When H at a subsurface interstitial site of Si-terminated tetragonal MoSi2(112) (H coverage 9.7 atoms/nm² (8 per cell), most weakly bound atom at its most stable subsurface site within 2.15 Å of the surface, the rest staying adsorbed) is calculated with rev-vdW-DF2 (remark: this method missed its lab check on pure metals), the relative energy vs. surface H is 1.06 eV.

We ran r2SCAN+rVV10 on rescaled rev-vdW-DF2 geometries on a subsurface H interstitial in NiSi(111) (Ni/Si termination) (axes b < a < c, the most weakly bound atom of an adsorbed layer of 10.4 H atoms/nm² (8 per cell), with the others left on the surface, most stable site 2.15 to 4.3 Å deep) (remark: the same calculation in rev-vdW-DF2 missed its lab check on pure metals; reference state: metastable, as a structure with two adatoms bonded lies lower) and found that its relative energy vs. surface H is 0.99 eV.